DFT results

| crystal | symmetry | system | functional | remark | Fermi-contact hyperfine coupling a for silicon-29 [MHz] | axial component b of the ²⁹Si hyperfine tensor (A∥ = a + 2b) [MHz] |
|---|---|---|---|---|---|---|
| β-Si3N4 | - | substitutional zinc impurity at the silicon site, charge -1, spin 1/2, about Cs symmetry, nucleus: Si with 4 N at 1.65 to 1.77 Å, 3.5 Å from the atom with the most spin, mean of 2 alike | PBEsol on HSE06 geometries | the isotropic part lacks core polarization | 3.52 | -0.33 |
| 4H-SiC | - | defect pair of an interstitial nitrogen atom and an interstitial nitrogen atom, 4H polytype, charge -1, spin 1/2, about C1 symmetry, nucleus: Si with 4 C at 1.90 to 1.99 Å and 1 N at 1.97 Å, 1.97 Å from the atom with the most spin | HSE06 | this charge is never the stable one; the isotropic part lacks core polarization | 23.0 | -2.28 |
| Si2N2O | Cmc21 | O on N's site next to a vacancy of N, charge +1, spin 1/2, about C1 symmetry, nucleus: Si with 1 O at 1.62 Å and 2 N at 1.71 to 1.73 Å, 3.31 Å from the atom with the most spin | DD-PBE0 on HSE06 geometries | this charge is never the stable one; the isotropic part lacks core polarization | -242 | -19.1 |
| wurtzite GaN | - | defect pair of a vacancy on the gallium sublattice and a substitutional silicon impurity at the gallium site, charge 0, spin 1, about C1 symmetry, nucleus: Si with 4 N at 1.70 to 1.80 Å, part of the defect, 5.15 Å from the atom with the most spin | HSE06 | the ground state is unsure; the isotropic part lacks core polarization | 0.30 | -0.14 |
| diamond cubic Si | Fd-3m | Zn on Si's site, charge 0, spin 1, about C3v symmetry, nucleus: Si with 4 Si at 2.35 to 2.37 Å, 3.84 Å from the atom with the most spin, mean of 6 alike | r2SCAN on HSE06 geometries | the ground state is unsure; sensitive to the k-mesh; the isotropic part lacks core polarization | -3.67 | -2.01 |
| zincblende Si0.5Ge0.5 | - | interstitial boron atom, an ordered alloy, charge 0, spin 1/2, about Cs symmetry, nucleus: Si with 4 Ge at 2.37 to 2.40 Å, 5.5 Å from the atom with the most spin, mean of 2 alike | DD-PBE0 on HSE06 geometries | this charge is never the stable one; the isotropic part lacks core polarization | -22.1 | -1.34 |
| quartz (SiO2) | No. 154 | defect pair of a vacancy on the silicon sublattice and a substitutional arsenic impurity at the silicon site, charge 0, spin 1/2, about C1 symmetry, nucleus: Si with 4 O at 1.60 to 1.62 Å, 3.6 Å from the atom with the most spin | PBEsol on HSE06 geometries | the isotropic part lacks core polarization | -0.09 | -0.29 |